DFT results

1. amorphous InGaZnO₄, Ga atom (neighbours O at 1.79, 1.83, 1.85 and 1.89 Å; nearest metal Ga at 2.90 Å; 4.58 Å from the defect) at an O vacancy holding one H (charge 0; as H on metal; the missing O was bonded to 1 Ga and 2 Zn; nearest metals Zn at 1.8 Å, Ga at 1.9 Å, Zn at 2.0 Å, Zn at 2.7 Å and Zn at 3.3 Å): LAK on r2SCAN geometries (remark: not checked against measurements; a learned potential made the glass; it may ionize in a larger cell; the isotropic part lacks core polarization; this form is never the stable one in HSE06) a_iso for ⁶⁹Ga 131 MHz, smallest-magnitude ⁶⁹Ga A-tensor principal value 127 MHz, principal ⁶⁹Ga hyperfine coupling constant of intermediate magnitude 127 MHz, principal ⁶⁹Ga hyperfine coupling constant of largest magnitude 139 MHz